Formula; Space group; System; Method; Remark; Surface energy [J m-2]
La2Ni2Ga; C2/c; (010) surface, 5.5 Å film; vdW-DF-C09; doubtful: it includes the strain energy of another functional's geometry; 1.45
Co2P2Zr(1 0 0) slab; I4/mmm; 3.7 Å film; LDA; doubtful: it includes the strain energy of another functional's geometry; 2.37
C2Mo3N2Zr(0 1 0) slab; C2/m; 7.4 Å film; r2SCAN+SOC; doubtful: it includes the strain energy of another functional's geometry; 2.66
C3Mg2(1 0 0) slab; C2/m; 18.6 Å film; r2SCAN+D3(BJ); doubtful: it includes the strain energy of another functional's geometry; 2.08
O6OsRuSr(11-20) slab; P312; 10.5 Å film; mBEEF; doubtful: it includes the strain energy of another functional's geometry; 0.70
MgLa2; Cmcm; (001) surface, 14.3 Å film; MACE-MPA-0 (machine-learned potential); doubtful: the cells may differ in a second way, such as a distortion that only some of them made, so their differences needn't come from the stated change; 0.65
AuIn4Rh(1 0 1) slab; P4/mmm; 14.8 Å film; HSEsol; doubtful: it includes the strain energy of another functional's geometry; 0.93
GeHf2(1 0 1) slab; I4/mcm; 4.1 Å film; PBEsol; -; 2.13
Y4CoPd; C2/c; (001) surface, 10.2 Å film; HSE06; doubtful: it includes the strain energy of another functional's geometry; 1.07
Au2Sb(11-20) slab; P63/mmc; 8.3 Å film; PBEsol; -; 0.89
Au2BaGa2(1 0 0) slab; I4/mmm; 6.8 Å film; PET-OMat-S (machine-learned potential); -; 0.63
Ba2CuPPd6(10-10) slab; R-3m; 7.8 Å film; HISS; doubtful: it includes the strain energy of another functional's geometry; 0.83